Computed values

Compound	System	Theory	Remark	Favored charge state with the Fermi energy at the 4H-SiC VBM [e]	q(E_F = E_C), 4H-SiC [e]
Si vacancy near the SiO2/4H-SiC(11-20) interface	0.7 Å into 4H-SiC from interface 1, site bonded to 3 C + 1 O	DFT-HSE06	one site in one model; shallow levels aren't counted; the defect moves or rebonds away from this site; includes a wider rearrangement of the stack; its rebonding leaves an atom further out short of a bond	2	-1